Simulation summary

When hexagonal La<sub>2</sub>GaAl<sub>2</sub>Si [P-6m2] is calculated with r2SCAN, the mean imaginary part of the interband dielectric function from 800 to 2500 nm is 16.

When orthorhombic Hf<sub>3</sub>NbGa<sub>2</sub> [Cmmm] is calculated with r2SCAN, the mean imaginary part of the interband dielectric function from 800 to 2500 nm is 35.

We ran r2SCAN on Ba2Au2Sn3 [Cmcm] and found that its mean imaginary part of the interband dielectric function from 800 to 2500 nm is 22.

We ran r2SCAN on rhombohedral HfRh<sub>4</sub>Al<sub>3</sub> [R-3m] and found that its mean imaginary part of the interband dielectric function from 800 to 2500 nm is 21.

When tetragonal Zr<sub>2</sub>SiSb<sub>3</sub> [P-4m2] is calculated with r2SCAN, the mean imaginary part of the interband dielectric function from 800 to 2500 nm is 18.

When tetragonal SrZn<sub>2</sub>GaSi [I4mm] is calculated with r2SCAN, the mean imaginary part of the interband dielectric function from 800 to 2500 nm is 15.

When hexagonal Tb<sub>3</sub>Ni<sub>13</sub>B<sub>2</sub> [P6/mmm] is calculated with r2SCAN, the mean imaginary part of the interband dielectric function from 800 to 2500 nm is 54.

When monoclinic Rh<sub>3</sub>PtGa [C2/c] is calculated with r2SCAN, the mean imaginary part of the interband dielectric function from 800 to 2500 nm is 84.

We ran r2SCAN on orthorhombic LaRuZn<sub>2</sub> [Pnma] and found that its mean imaginary part of the interband dielectric function from 800 to 2500 nm is 27.

When orthorhombic Ta<sub>2</sub>NbSi<sub>6</sub> [C222] is calculated with r2SCAN, the mean imaginary part of the interband dielectric function from 800 to 2500 nm is 15.

We ran r2SCAN on cubic Y<sub>6</sub>HfS<sub>8</sub> [Fm-3m] and found that its mean imaginary part of the interband dielectric function from 800 to 2500 nm is 14.

We ran r2SCAN on Nb2CuAs [P21/m] and found that its mean imaginary part of the interband dielectric function from 800 to 2500 nm is 41.